crystal, system, theory, remark, result
bilayer of WSiGeN4 (N-Si-N-W-N-Ge-N from the bottom) on WSiGeN4 (N-Ge-N-W-N-Si-N from the bottom) midway between AbBcBbA BcCaCcB and AbBcBbA CaAbAaC stacking, "stacking sequence read from the bottom up, capital letters denote anions", HSE06-D3(BJ) on r2SCAN+rVV10 geometries, "not checked against measurements; sensitive to the layer spacing, which this method didn't relax", E_rel vs. AbBcBbA BcCaCcB stacking 19.79 meV per unit cell
two parallel WSi2N4 layers in the registry midway between AbBcBbA BcCaCcB and AbBcBbA CaAbAaC, "εxx = εyy = -2%, atomic planes listed from the bottom, A/B/C for anions and a/b/c for cations", LDA, not checked against measurements, E_rel vs. AbBcBbA BcCaCcB stacking 8.09 meV per unit cell; distance from the top atomic plane of the lower layer to the bottom atomic plane of the upper layer 3.107 angstrom